First-principles data

Task: estimate the HSE06 hybrid DFT result for RhMgF₆ (C2/m, No. 12).
Answer: calculated Eg (monolayer) 2.31 eV

Task: estimate the HSE06 hybrid DFT result for La2NI2Cl (C2/m).
Answer: calculated Eg (monolayer) 2.84 eV

Q: What does HSE06 hybrid DFT give for CoCl₂ (cobalt chloride) (R3̄m, No. 166)?
A: The calculated Eg (monolayer) is 4.22 eV.

Task: estimate the r2SCAN+rVV10 result for Pb2ZnO2Br2 (C2/m).
Answer: calculated Eg (monolayer) 3.41 eV, calculated monolayer direct band gap 3.42 eV and calculated monolayer bandgap with SOC 3.10 eV